Calculated properties

amorphous SiO2 with 4.1 OH per nm², reaction CHO2* + H2 → HCOOH + H* at a full inhibitor layer of HCOOH (bound by HCOOH + OH* → CHO2* + H2O; 4.1 per nm²), 1.45 nm² cell, gas at 10 Pa; transition-state theory on HSE06-D3(BJ)//r2SCAN+rVV10 (remark: r2SCAN+rVV10 missed its lab check on layers' densities and losses; one patch of a glass that a learned potential made; the slab has a lower form); Arrhenius activation energy at 250 °C, relative to the adsorbed state: 1.19 eV; log10 of the rate constant from the adsorbed state in s⁻¹ at 250 °C: -2.0; log10 of the backward rate constant (s⁻¹) at 250 °C: 4.9; Arrhenius activation energy for desorption of the gaseous product at 250 °C: 0.39 eV; log10 of the desorption rate constant of the gaseous product in s⁻¹ at 250 °C: 11.9; log10 of the reaction probability per impingement at T = 250 °C: -14.5